First-principles data

crystal; system; functional; remark; ⁶⁷Zn C_Q [MHz]
amorphous Ga-Zn oxide (Ga:Zn = 1:5); Zn atom (bonded to 4 O at 1.93 to 2.16 Å), defect-free, quenched sample 3; LAK on r²SCAN geometries; "such values missed their lab check; a learned potential made the glass"; 30.5